Simulation summary

Q: What does PBE give for Pb2Pt3TeS (space group #160) (under uniaxial strain of -1.5% in the [0001] direction)?
A: The elastic strain energy is 0.729 meV per atom and the uniaxial normal stress (compression negative) is -0.786 GPa.